BaSi3P2Se4 in C2, #5 by DFT-r2SCAN → mean atomic volume 25 A^3/atom
Na2Co5O10 in C2/m, #12 by r2SCAN+U → mass density 4.40 g cm⁻³, signed distance to the hull of all other phases (positive above) 23 meV/atom
CsZrF5 in Imma, #74 by DFT-r2SCAN → mass density 3.78 g cm⁻³, E_coh per atom 5.34 eV/atom
MgCr3HfN5 in P21/m, #11 by DFT-r2SCAN → magnetic moment 0.0 μ_B/atom
NaLi2AlF6 in P-1, #2 by DFT-HSE06 → computed minimum direct band gap 10.37 eV
Fe2NiPt in P4/mmm by DFT-r2SCAN → mass density 12.04 g cm⁻³, E_coh per atom 5.16 eV/atom, total density of states (TDOS) at E_F 0.627 per eV per atom
Te2SO7 in Pmn21, #31 by an optimally tuned hybrid (PBE-based) → tuned short-range exact-exchange admixture 23.3 %, spatial spread of the Wannier orbital on which the hybrid functional is tuned 0.95 Å²
Ti3W2C5 in R-3m, #166 by DFT-r2SCAN → bulk elastic modulus 319 GPa